BaN3Br (No. 11)
functional: PBEsol+D3
remark: doubtful
directionally averaged hole effective mass (harmonic mean): 1.256 mₑ

SnGeBi4Te8, atomically thin sheet
functional: N12
E_vac − E_VBM: 4.63 eV

H2FePO5 (No. 15), Ni-for-Fe substitution, on 1 of 4 sublattice sites
functional: HSE06
remark: not the ground state
substitution energy E_sub: 2.03 eV

Zn8SSe7 (P3m1)
functional: r²SCAN
unit cell dimension a: 3.975 Å
unit-cell parameter c: 26.12 Å

Ni4YAs2 (001) (No. 136), 5.6 Å thick film
functional: LDA
computed E_gap: 0.00 eV

Ir3ScB2 (No. 191)
functional: HSE03
remark: doubtful: the cell's symmetry or starting geometry may have kept it from a lower structure
N(E) within ~0.4 eV of E_F: 0.197 states/eV per atom

PdAuAg6 (P-6m2), neutral Ag vacancy (site 2 of 2), 24-atom cell
functional: HISS
N(E) within ~0.4 eV of E_F: 0.233 states/eV per atom

W8Cr (I4/mmm)
functional: r²SCAN+rVV10
cell volume per atom: 15.4 Å^3/atom

CuPN2 (No. 122), Cl-for-N substitution, on 1 of 16 sublattice sites
functional: PET-MAD-S 1.6 (machine-learned potential)
substitution energy E_sub: 3.14 eV

HfCo2Si2 (No. 139), Sb-for-Si substitution, on 1 of 10 sublattice sites
functional: GGA-PBEsol
substitution energy E_sub: 2.43 eV

Co3Fe5 (100) (No. 139), 7.9 Å thick film
functional: r²SCAN
net magnetization: 2.44 μ_B/atom

Fe5Cr4 (No. 139)
functional: r²SCAN
unit cell dimension a: 8.480 Å
unit-cell parameter c: 2.867 Å
mass per unit volume: 7.848 g/cc
nearest-neighbor distance averaged over all atoms: 2.434 Å
smallest interatomic separation: 2.404 Å

AgBS2, (100) film, about 13 Å thick (on the ordered crystal's own axes)
functional: PBEsol+D3(BJ)
E_vac − E_VBM: 5.71 eV

Mg14NbCu (P-6m2), neutral H interstitial, 48-atom cell
functional: GGA-PBEsol
N(E) within ~0.4 eV of E_F: 0.464 states/eV per atom

Rh4LaMg (No. 216), neutral Mg-on-La antisite defect, 24-atom host supercell, chemical potentials taken from the elemental phases
functional: r²SCAN
E_f: 1.26 eV

AlGa3In2As6 (No. 3), neutral As vacancy (next to 2 Ga and 2 In), 24-atom host supercell, chemical potentials taken from the elemental phases
functional: WC
remark: doubtful: it includes the strain energy of another functional's geometry
E_f: 2.48 eV

ThCs2Br5I (No. 107), Sr-for-Cs substitution, on 1 of 8 sublattice sites
functional: r²SCAN+D4
cell spin magnetic moment: 1 μ_B
highest spin magnetic moment among all atomic sites: 0.253 μ_B

Ca2NiWO6 (P21/c), Mn substituting for Ni, 1 in 4
functional: optPBE-vdW
remark: doubtful: the moment doesn't fit the electron count, so bands are partly filled on this k-mesh
cell spin magnetic moment: 10.86 μ_B
highest spin magnetic moment among all atomic sites: 4.271 μ_B

SrCaWO5 (P1)
functional: r²SCAN
G_Hill: 24.65 GPa
modulus of elasticity (Hill average): 65.95 GPa
ΔE_mix vs. C2 Ca2WO5 and C2 Sr2WO5: 10.49 meV atom⁻¹
ν_VRH: 0.337
polycrystalline longitudinal sound velocity: 4.477 km s⁻¹
v_t (polycrystal): 2.218 km s⁻¹

Mg5CaAs4 (No. 164)
functional: rev-vdW-DF2
remark: doubtful: it includes the strain energy of another functional's geometry
formation enthalpy: -0.81 eV atom⁻¹

Ra2MgF6 (I4/mmm), (100) surface, 6.1 Å film
functional: SOGGA
E_vac − E_VBM: 7.39 eV

Co3Si (No. 194), vanadium-for-Co substitution, on 1 of 18 sublattice sites
functional: HSEsol
N(E) within ~0.4 eV of E_F: 0.470 states/eV per atom

BiPd5Mn (No. 123), neutral Mn vacancy, 28 atoms per supercell
functional: GGA-PBEsol
average nearest-neighbor outward relaxation at the defect site: -0.022 Å
max. displacement of host atoms: 0.037 Å

Co2WTi3 (101) (No. 123), 11.5 Å thick film
functional: HSE06
computed E_gap: 0.00 eV

Al2ZnBa (11-20) (No. 166), 4.3 Å thick film
functional: HSE06
N(E) within ~0.2 eV of E_F: 0.359 states/eV per atom

Ga2Cu3Mg (No. 194), Ag-for-Mg substitution, on 1 of 6 sublattice sites
functional: GGA-PBEsol
N(E) within ~0.4 eV of E_F: 0.275 states/eV per atom

TiNbNi (Ima2)
functional: GGA-PBEsol
bulk modulus: 181 GPa

Au10PdCu (No. 12)
functional: optB86b-vdW
N(E) within ~0.4 eV of E_F: 0.322 states/eV per atom

Hg2AuAgS2 (No. 2)
functional: GGA-PBEsol
bulk modulus: 32 GPa

CaCu2Bi2O4Se2 (I4/mmm), neutral Se vacancy, 33-atom cell
functional: rVV10
N(E) within ~0.4 eV of E_F: 0.554 states/eV per atom

CsGaSe2 (C2/c), As substituting for Se, 1 in 16
functional: r²SCAN
cell spin magnetic moment: 1 μ_B
highest spin magnetic moment among all atomic sites: 0.426 μ_B

Ga2ZnPt2 (No. 127)
functional: GGA-PBEsol
N(E) within ~0.2 eV of E_F: 0.194 states/eV per atom
G_Hill: 44.47 GPa
modulus of elasticity (Hill average): 122.2 GPa
c11: 211.0 GPa
c12: 144.1 GPa
c13: 143.0 GPa